DFT results

At the r2SCAN+rVV10 level, atomic chlorine on the bare Cu(100) surface (θ = 0.99 nm⁻²) shows a net Bader charge on the adsorbate of -0.57 e, a work function change on adsorption of 0.05 eV and a magnitude of the adsorbate's Hirshfeld spin moment of 0.00 μB. According to rev-vdW-DF2, CO2 adsorbed on CO-precovered Mo(110) with 10.7 CO per nm² (surface cell area 1.12 nm²) has a net Bader charge on the adsorbate of 0.00 e, a work function change on adsorption of 0.00 eV and a highest harmonic wavenumber of the adsorbate of 2343 cm-1. At the rev-vdW-DF2 level, SiH3SiHSiH3 adsorbed on Si-terminated C54-TiSi2(111) precovered with 8.8 Br per nm² (1.36 nm² cell) (remark: the surface itself rearranges; the layer rearranges into a higher form than its reference, and a lower one may exist; the layer has a lower arrangement that the search missed; the search may have missed a lower arrangement of the layer; may include a further rebuilding of the surface; the layer is metastable) shows a net Bader charge on the adsorbate of 0.25 e, a work function change on adsorption of -0.17 eV and a highest harmonic wavenumber of the adsorbate of 2175 cm-1. At the r2SCAN+rVV10 level, Si2H6 adsorbed on bare cubic TaN(100), distorted (coverage 0.65 per nm², intact) (remark: distant slab atoms move, so it may depend on the cell's size; the thin slab distorts; the surface is metastable, as it has a lower form; at best metastable, as a reacted form is lower in r2SCAN+rVV10; some Bader basins are ill defined) shows a net Bader charge on the adsorbate of 0.09 e. At the rev-vdW-DF2 level, C2H5 on Al/Ni-terminated NiAl(110) with 4.3 preadsorbed CN per nm² (surface cell area 0.94 nm²) (remark: the search may have missed a lower arrangement of the layer) shows a net Bader charge on the adsorbate of -0.59 e, a work function change on adsorption of 0.05 eV and a highest harmonic wavenumber of the adsorbate of 3002 cm-1. At the r2SCAN+rVV10 level, ClF3 on partially silylated alpha-cristobalite SiO2(101) with 2.4 OSiMe3 and 2.4 OH per nm² (associative (non-dissociative) adsorption at 0.61 nm⁻²) (remark: distant slab atoms move, so it may depend on the cell's size; one of several forms of this termination; at best metastable, as a reacted form is lower in r2SCAN+rVV10) shows a net Bader charge on the adsorbate of -0.10 e and a vacuum level shift on adsorption of 0.17 eV. At the r2SCAN+rVV10 level, bis(1,4-di-tert-butyl-1,4-diazabutadiene)cobalt adsorbed on hydroxylated α-Al2O3(0001), with 15.3 bridging OH per nm² (associative (non-dissociative) adsorption at 0.73 nm⁻²) shows a net Bader charge on the adsorbate of 0.02 e, a vacuum level shift on adsorption of 0.01 eV and a magnitude of the adsorbate's Hirshfeld spin moment of 1.05 μB. At the rev-vdW-DF2 level, PH adsorbed on Mo/N-terminated β-Mo2N(001) (remark: the program warned about an electronic state) shows a net Bader charge on the adsorbate of -0.65 e, a work function change on adsorption (one adsorbate per 1.08 nm²) of 0.12 eV and a highest harmonic wavenumber of the adsorbate of 2233 cm-1. According to r2SCAN+rVV10, SiF4 adsorbed on bare monoclinic HfO2(-111) (coverage 0.76 per nm², intact) (remark: at best metastable, as a reacted form is lower in r2SCAN+rVV10) has a net Bader charge on the adsorbate of -0.04 e and a vacuum level shift on adsorption of 0.61 eV. At the rev-vdW-DF2 level, CHCCHCCH adsorbed on Ru(0001) shows a net Bader charge on the adsorbate of -1.06 e, a work function change on adsorption (one adsorbate per 1.02 nm²) of -0.74 eV and a highest harmonic wavenumber of the adsorbate of 3044 cm-1. At the r2SCAN+rVV10 level, Sn(NMe2)4 adsorbed on TiN(111), with a full layer of O in the places of the next N (associative (non-dissociative) adsorption at 1.08 nm⁻²) (remark: an idealized termination; a bond of the surface opens) shows a net Bader charge on the adsorbate of 0.22 e and a work function change on adsorption of -3.33 eV. At the r2SCAN+rVV10 level, SiMe4 adsorbed on β-Si3N4(0001) with 6.0 OH and 6.0 NH per nm² (associative (non-dissociative) adsorption at 0.67 nm⁻²) (remark: the surface is metastable, as it has a lower form) shows a net Bader charge on the adsorbate of 0.01 e and a vacuum level shift on adsorption of -0.13 eV. According to r2SCAN+rVV10, HfCl4 adsorbed on hydroxylated monoclinic ZrO2(001) with 7.5 × 10¹⁴ bridging OH per cm² (associative (non-dissociative) adsorption at 0.93 nm⁻²) has a net Bader charge on the adsorbate of -0.11 e and a vacuum level shift on adsorption of 1.04 eV. At the rev-vdW-DF2 level, Al(CH3CH(CH2)CH3)(Me-amd) adsorbed on Al/Sc-terminated Al3Sc(111) (Me-amd: N,N'-dimethylacetamidinate) shows a net Bader charge on the adsorbate of -0.07 e, a work function change on adsorption (one adsorbate per 2.03 nm²) of -0.63 eV and a highest harmonic wavenumber of the adsorbate of 3036 cm-1. At the rev-vdW-DF2 level, SiC adsorbed on Rh(111) shows a net Bader charge on the adsorbate of 0.04 e, a work function change on adsorption (one adsorbate per 1.01 nm²) of -0.08 eV and a highest harmonic wavenumber of the adsorbate of 664 cm-1. At the rev-vdW-DF2 level, CO2 adsorbed on CH-precovered Ir(111) with 3.9 CH per nm² (surface cell area 1.03 nm²) shows a net Bader charge on the adsorbate of -0.03 e, a work function change on adsorption of 0.01 eV and a highest harmonic wavenumber of the adsorbate of 2329 cm-1. According to rev-vdW-DF2, PO adspecies on the Al termination of CuAl2(001) (theta phase) has a net Bader charge on the adsorbate of -1.87 e, a work function change on adsorption (one adsorbate per 1.46 nm²) of 0.38 eV and a highest harmonic wavenumber of the adsorbate of 744 cm-1. According to r2SCAN+rVV10, AlMe2Cl adsorbed on bare rutile TiO2(110) (associative (non-dissociative) adsorption at 0.87 nm⁻²) has a net Bader charge on the adsorbate of 0.16 e and a vacuum level shift on adsorption of 0.33 eV. According to r2SCAN+rVV10, SiMe3F adsorbed on Si(100)-(2×1), with one Cl on each dimer atom (associative (non-dissociative) adsorption at 0.85 nm⁻²) has a net Bader charge on the adsorbate of 0.00 e and a vacuum level shift on adsorption of -0.12 eV. At the rev-vdW-DF2 level, cyclo-[CH2CH2CH2CH2CH] on Al-terminated RuAl(100) shows a net Bader charge on the adsorbate of -0.84 e, a work function change on adsorption (one adsorbate per 1.07 nm²) of 0.07 eV and a highest harmonic wavenumber of the adsorbate of 2989 cm-1. According to rev-vdW-DF2, CH2CN on the Ni/Si-terminated NiSi(111) surface at an initial Si adatom coverage of 13.0 nm⁻² (surface cell area 1.16 nm²) has a net Bader charge on the adsorbate of -2.13 e, a work function change on adsorption of -0.18 eV and a highest harmonic wavenumber of the adsorbate of 3121 cm-1.